Simulation summary

Calculations on substitutional N on the Si site at the C core of the vacancy Frank partial in silicon carbide [P6_3mc, no. 186] (polytype 4H, Burgers vector b = 1/4[0001], line sense ⟨11-20⟩, fault lying in (0001), best core structure located, defects 12.3 Å apart along the core) with HSE06 on r2SCAN geometries (remark: the same calculation in r2SCAN missed its lab check in Si; the clean core has a lower form, which was corrected for) yield a binding energy to the dislocation (positive if they attract, charge +1) of 3.81 eV, a binding energy to the dislocation (positive if they attract, charge 0) of 4.03 eV and a binding energy to the dislocation (positive if they attract, charge -1) of 3.82 eV.